Simulation summary

| compound | space group | case | theory | remark | result |
|---|---|---|---|---|---|
| Tl2TiCl2Br4 | C2/m | (001) face, 11.7-Å-thick slab | r²SCAN+rVV10+SOC | - | CBM depth below vacuum 5.02 eV |
| K2LiCrF6 | Fm-3m | Pt replacing Cr, substituted fraction x = 1/4 | PBEsol | doubtful: two programs disagree under PBEsol | ΔE_sub 6.83 eV |
| Pt2Ni3Cu5 | P-6m2 | Au replacing Ni (site 2 of 2), doped with 16.7% gold | PBEsol | doubtful | spin polarisation near the Fermi level -14.45 %; total magnetic moment per cell 0.883 μ_B |
| MgSc5Ir4 | P4/mmm | (110) face, 8.9-Å-thick slab | r2SCAN | - | electron work function 3.94 eV |
| Zr6BiSb | Pm-3 | neutral Bi on the Sb site, 32-atom cell, chemical potentials of the pure elements | HSE06 | doubtful: it includes the strain energy of another functional's geometry | E_f 0.74 eV |
| Cd2ZnSSe2 | Pm | neutral Zn interstitial, 48-atom cell | BEEF-vdW | - | calculated largest energy gap near the Fermi level 0.446 eV; calculated HOMO-LUMO gap 0.446 eV |
| Zn2SSe | Pmc21 | - | PET-OMat-S (machine-learned potential) | - | formation energy per atom -0.76 eV/atom |
| BaGa2Se2Te2 | Cccm | neutral Te monovacancy, 42 atoms per supercell | r2SCAN | - | mean radial displacement of the defect's first coordination shell (positive outward) -0.330 Å; largest displacement magnitude among host-lattice atoms 0.426 Å |
| La3ScZn4 | P4/mmm | (110) face, 4.9-Å-thick slab | r2SCAN | - | surface energy γ 0.91 J/m^2 |
| Tl2TeCl2Br4 | C2/m | Cd substituting for Tl, 1 in 8 | HSE06 | doubtful: it includes the strain energy of another functional's geometry | ΔE_sub 1.30 eV |
| MgHg4SeTe4 | Imm2 | (100) face, 9.1-Å-thick slab | HISS | - | CBM depth below vacuum 3.97 eV |
| LiYCu2P2 | P-3m1 | (10-10) surface, 3.4 Å film | HISS | doubtful | CBM depth below vacuum 3.80 eV |
| Ge7S3Se4 | Cm | - | PBEsol | - | a 6.671 Å; b 3.851 Å; lattice constant c 22.79 Å |
| Mg2CuAs2O8 | P-1 | - | HSE06 | - | a 5.076 Å; b 5.363 Å; lattice constant c 6.640 Å; ρ 4.115 g/cm^3; mean nearest-neighbour distance 1.743 Å; minimum nearest-neighbour distance 1.654 Å |
| ZnAs4 | P21/c | - | r2SCAN | - | DOS within ~0.4 eV of EF 0.082 states/eV per atom |
| Sn5Se6 | C2/m | In replacing Sn (site 3 of 3), doped with 20% indium | r2SCAN | - | DOS within ~0.4 eV of EF 0.325 states/eV per atom |
| LaScIn | P4/nmm | (001) face, 7.8-Å-thick slab | PBEsol | - | surface energy γ 0.60 J/m^2 |
| γ-MoC | P-6m2 | Na replacing Mo, substituted fraction x = 1/18 | r2SCAN | - | DOS within ~0.4 eV of EF 0.293 states/eV per atom |
| BaSb2 | I41/amd | - | r2SCAN | - | DOS within ~0.4 eV of EF 0.448 states/eV per atom |
| Fe3Ni20B6 | Fm-3m | neutral O interstitial, 29-atom cell | PBEsol+DMFT | - | max. long-lived d moment (PM state) 2.600 μ_B; maximum short-time (τ = 0) d-shell moment 2.818 μ_B |
| RuNi2Cu2 | R-3m | (10-11) face, 8.8-Å-thick slab | TM | - | DOS within ~0.2 eV of EF 1.158 states/eV per atom |
| CuMnFe4O8 | F-43m | neutral Fe vacancy, 28-atom cell | PBEsol | - | DOS within ~0.4 eV of EF 0.812 states/eV per atom; spin polarisation near the Fermi level -48.33 %; total magnetic moment per cell 19.78 μ_B; maximum local spin moment 3.340 μ_B |
| CaSn2O3 | Pnma | 2D slab, layer count 1 | LDA | - | CBM depth below vacuum 3.02 eV |
| YAl | Pm-3m | (110) face, 12.6-Å-thick slab | HSEsol | - | calculated band gap 0.00 eV |
| HfTi3Zn4 | P4/mmm | neutral Hf vacancy, 32-atom cell | TPSS | doubtful: the moment doesn't fit the electron count, so bands are partly filled on this k-mesh | total magnetic moment per cell 0.623 μ_B; maximum local spin moment 0.075 μ_B |
| ε-Ni3N | - | (11-20) face, 6.8-Å-thick slab | PBEsol | - | DOS within ~0.2 eV of EF 0.767 states/eV per atom |
| LaHfCo10 | Pmmm | - | r2SCAN | - | DOS within ~0.4 eV of EF 0.893 states/eV per atom; spin polarisation near the Fermi level -61.99 %; maximum local spin moment 1.818 μ_B |
| Mg2BrI3 | Pm | 2D slab, 2-layer | TASK | - | IP 6.80 eV |
| FePt4Ni3 | I4/mmm | neutral Pt on the Fe site, 32 atoms per supercell | r2SCAN | - | mean radial displacement of the defect's first coordination shell (positive outward) 0.039 Å; largest displacement magnitude among host-lattice atoms 0.061 Å |
| W3Mo3Al2 | R32 | Ga replacing Al, substituted fraction x = 1/8 | vdW-DF-cx | doubtful: it includes the strain energy of another functional's geometry | ΔE_sub 0.24 eV |
| Cu8Al | I4/mmm | (110) face, 10.8-Å-thick slab | r2SCAN | - | surface energy γ 1.77 J/m^2 |
| Sc5SiTe5 | P-1 | neutral Te monovacancy (site 1 of 3), 33-atom cell, chemical potentials of the pure elements | r2SCAN | - | E_f 3.51 eV |